First-principles data

LAK gives V<sub>4</sub>C<sub>2</sub>AsCl in P-6m2, No. 187 (constrained to the Co<sub>4</sub>C<sub>2</sub>AsCl lattice) a density of states within about 0.2 eV of the Fermi level of 0.679 states/eV per atom.

GLLB-SC predicts that Sn<sub>3</sub>S<sub>2</sub>Se<sub>4</sub> in R3, No. 146 (P = 2 GPa) has a computed smallest direct gap of 1.307 eV.

PBEsol predicts that Al<sub>3</sub>P<sub>2</sub>As in Imm2, No. 44 has a longitudinal speed of sound in a polycrystal of 7.026 km/s, a transverse speed of sound in a polycrystal of 3.923 km/s and an elastic Debye temperature of 469.4 K.

PBEsol predicts that BaSi<sub>2</sub> in P6/mmm, No. 191 (-1% strain applied along the [1-100] axis) has a density of states within about 0.2 eV of the Fermi level of 0.558 states/eV per atom, an energy relative to the unstrained cell of 0.110 meV/atom and a uniaxial stress, positive in tension of -0.282 GPa.

B3LYP gives NaSr<sub>2</sub>Ta<sub>3</sub>O<sub>10</sub> in P4/mmm, No. 123 a computed band gap of 3.9 eV.

PBEsol predicts that an isolated sheet of HfTiSeSTe<sub>2</sub> has a mean distance to the nearest neighbour of 2.593 Å, a height between the outermost atoms of 3.784 Å, a lattice constant a of 7.198 Å, a lattice constant b of 12.62 Å and a mean distance from the Ti site to its 6 nearest neighbours of 2.592 Å.

PBEsol predicts that rutile-type ZrO<sub>2</sub> in P4<sub>2</sub>/mnm, No. 136 has a lattice constant a of 4.854 Å, a lattice constant c of 3.243 Å, a density of 5.356 g/cm³ and a mean distance to the nearest neighbour of 2.098 Å. In the lab, ZrO2 (phase not stated) shows a density of 5.76 g/cm³.

MACE-MPA-0+D3(BJ) (machine-learned potential) gives MgZnO<sub>2</sub> in P3m1, No. 156 (under biaxial strain of +2.4% in the (0001) plane) a volume of 12 Å³ per atom.